Q: What does DFT-r2SCAN give for HfMnCo₂Ir₂Al₂ in P4̄m2, #115?
A: The volume is 13.8 Å³/atom.